Simulation summary

When a surface Mo atom (bonded to 10 Mo, and to Cl and Al of the adsorbate; 0.1 Å above the adsorbate-free surface's top heavy atom; one of 2 alike) beside reacted AlMeCl2 (split into CH3Al (on Mo) and 2 × Cl (on Mo)) on bare Mo(110) (coverage 0.89 per nm²) is calculated with r2SCAN+rVV10 (remark: other products may be lower), the shortest bond length Mo-Mo is 2.67 Å, the longest bond length Mo-Mo is 3.23 Å, the bond length Mo-Cl (to the adsorbate) is 2.57 Å and the bond length Mo-Al (to the adsorbate) is 2.67 Å.